Simulation summary

| Crystal | Space group | Case | Method | Mass density [g/cc] | Cohesive energy E$_c$ [eV/atom] |
|---|---|---|---|---|---|
| trigonal LiRhRuI$_6$ | P312 | treated as non-magnetic | r²SCAN+rVV10 | 6.03 | 2.96 |